Computed values

WMo₅ [Cmmm]; r²SCAN; room-temperature resistivity: 5.9 uOhm cm
CaMg₂N₂O₈ [P3̄]; r²SCAN; average volume per atom: 11.8 A^3/atom